DFT results

Task: estimate the r2SCAN result for Te at the fcc Cu Σ9 (221)[1-10] symmetric tilt GB (Cu substitutional site, 3.4 Å off the boundary plane, 1 solute/0.77 nm²) (remark: this method missed its lab check).
Answer: segregation energy from a substitutional site in bulk Cu (negative if bound) -0.02 eV